With DD-r2SCAN, we obtain for a tin substitutional on lanthanum (SnLa) in A-type lanthana (total spin moment of 0 μB in the +1 charge state and 1 μB in the 0 charge state, with a metastable structure in the 0 charge state) (remark: one charge is never the lowest (negative U); one vibration describes it poorly; the host also self-traps holes; such values missed their lab check) an emission linewidth at 0 K for hole capture by the 0 charge state of 0.42 eV.